DFT results

Formula	Space group	Functional	Result
Hg2(HF2)F3	Cmcm	r²SCAN	energy spacing of the two uppermost valence bands 0.07 eV
strontium gold zinc germanide Sr2AuZn3Ge4	P-4m2	r²SCAN	Re εr at 633 nm wavelength 4.7; imaginary part of the relative permittivity at 633 nm 14
Ge5Te4Se	C2/m	GW (G0W0 from HSE06)	computed smallest direct gap 0.39 eV; quasiparticle renormalization factor Z at the VBM 0.78; quasiparticle renormalization factor Z at the CBM 0.78
HfTi2Zn intermetallic	P4/mmm	r²SCAN	Im ε_inter at ħω = 0.5 eV 76; Im ε_inter at ħω = 0.75 eV 44; Im ε_inter at ħω = 1 eV 44; Im ε_inter at ħω = 1.25 eV 35; Im ε_inter at ħω = 1.5 eV 31; Im ε_inter at ħω = 2 eV 23
Pd3Ga7 intermetallic	Im-3m	r²SCAN	450 nm reflectance 65 %; 550 nm reflectance 63 %; 633 nm reflectance 67 %; 650 nm reflectance 67 %
lutetium cobalt oxide Lu2Co2O7	I41/a	r2SCAN+U	mean Lu Bader volume 11.2 Å^3; mean Co Bader volume 6.9 Å^3; mean O Bader volume 11.2 Å^3
CrB-type NdGa	-	r²SCAN	Nd-5d N(EF) per eV per Nd atom 1.03; Ga-4s N(EF) per eV per Ga atom 0.010; Ga-4p N(EF) per eV per Ga atom 0.44
formic acid (CH2O2)	-	r2SCAN+rVV10	mean C Bader volume 5.8 Å^3; mean H Bader volume 3.4 Å^3; mean O Bader volume 16.3 Å^3
CoRh3Pt intermetallic	Cmcm	r²SCAN	largest magnetic moment from the spin density integrated over an atomic sphere 2.23 Bohr magnetons
Ti2FeIr2CuIn2	P-4m2	r²SCAN	principal EFG component Vzz at the Ti site -0.96 ×10²¹ V/m²; EFG asymmetry parameter η at the Ti site 0.84; abs(CQ) for Ti 5.71 MHz; highest NQR transition frequency for Ti 1.13 MHz; principal EFG component Vzz at the Fe site -0.63 ×10²¹ V/m²; EFG asymmetry parameter η at the Fe site 0.00
Mg2Rh3Al9 intermetallic	C2/c	r²SCAN	number of 4d electrons per rhodium atom in filled states 8.6; DOS-weighted average of E − EF over occupied Rh 4d states -3.25 eV; number of 3p electrons per aluminum atom in filled states 2.3; DOS-weighted average of E − EF over occupied Al 3p states -3.78 eV
KAsP2O8	R-3	r2SCAN + spin-orbit coupling	spin-orbit-induced spin splitting in the valence band 0.00 meV; VB spin-splitting coefficient α 0.00 eV Å; conduction-electron spin splitting 0.00 meV; k-linear conduction-band spin-splitting coefficient 0.00 eV Å
potassium promethium terbium selenide K2PmTbSe4	P2/m	r2SCAN+rVV10	cell volume per atom 29.3 A^3/atom
lanthanum aluminum sulfide La5AlS4	I4/m	r2SCAN+rVV10	number of 5d electrons per lanthanum atom in filled states 2.1; DOS-weighted average of E − EF over occupied La 5d states -2.85 eV; number of 4f electrons per lanthanum atom in filled states 0.2; DOS-weighted average of E − EF over occupied La 4f states -2.32 eV; number of 3p electrons per aluminum atom in filled states 2.1; DOS-weighted average of E − EF over occupied Al 3p states -0.88 eV
indium tungsten oxide In2WO6	Pnnm	HSE	computed electronic band gap 3.90 eV
K2NiF4-type Ba2RuO4	I4/mmm	r²SCAN	Im ε_inter at ħω = 0.5 eV 0.17; Im ε_inter at ħω = 0.75 eV 0.04; Im ε_inter at ħω = 1 eV 0.01; Im ε_inter at ħω = 1.25 eV 0.01; Im ε_inter at ħω = 1.5 eV 0.03; Im ε_inter at ħω = 2 eV 0.63
Y8Ge5P	I-4	r²SCAN	mean Y Bader volume 17.0 Å^3; mean Ge Bader volume 34.4 Å^3; mean P Bader volume 31.9 Å^3
La2Pd2Zn3 intermetallic	C2/m	r²SCAN	Bader partial charge averaged over La sites 1.35 e; Bader partial charge averaged over Pd sites -1.08 e; Bader partial charge averaged over Zn sites -0.18 e
Sc2Mg2Rh3 intermetallic	R-3m	r²SCAN	ΔHf -0.70 eV atom⁻¹
NiPd8Pt2 intermetallic	C2/m	r²SCAN	density of states at the Fermi level with spin-orbit coupling 1.20 per eV per atom
Pd2Se3	R-3c	r²SCAN	cell volume per atom 20.4 A^3/atom
rubidium plutonium zirconium selenide Rb2Pu2ZrSe6	C2/m	r2SCAN+rVV10	E_above_hull 5 meV per atom; E_coh 4.59 eV atom⁻¹; crystal density 5.70 g/cm³; formation energy with SOC -1.733 eV atom⁻¹
Mn2Rh3Pt4 intermetallic	C2/m	r²SCAN	elastic shear modulus 101 GPa; Young's modulus 264 GPa; negative ratio of transverse to axial strain 0.30; crystal density 15.3 g/cm³; modulus of hydrostatic compression 224 GPa; universal elastic anisotropy (AU) 0.43
KW3Cl9	P-31m	r2SCAN+U	energy offset ΔE to the next same-spin valence band 0.02 eV